Computed values

r²SCAN predicts that V substituting for Sc in Sc2AsSe (P63/mmc) (1 in 16) has a lattice parameter a of 3.836 Å, a c of 12.86 Å, a ⟨d⟩ from the doped site to its 6 NNs of 2.699 Å and a volumetric strain based on volume per atom of -0.660 %. r²SCAN gives a Hf-on-Lu substitution (HfLu) in strontium lutetium bismuth oxide (Sr₂LuBiO₆) (C2/m) (substituted fraction x = 1/4) a lattice parameter a of 10.20 Å, a b of 5.912 Å, a c of 5.937 Å, a ⟨d⟩ from the doped site to its 6 NNs of 2.085 Å and a volumetric strain based on volume per atom of 0.200 %. r²SCAN gives a Zn-on-Cu substitution (ZnCu) in Ca₂CuO₃ (dicalcium cuprate) (Immm) (substituted fraction x = 1/5) a lattice parameter a of 3.243 Å, a b of 3.794 Å, a c of 12.17 Å, a ⟨d⟩ from the doped site to its 4 NNs of 1.957 Å and a volumetric strain based on volume per atom of 0.669 %. r²SCAN gives the Ag-Cu compound Ag₅Cu (Amm2) a lattice parameter a of 4.682 Å, a b of 2.838 Å and a c of 14.83 Å.